AuSrBaSb (space group F-43m, #216) by r2SCAN+rVV10 => volume per atom 32.4 A^3/atom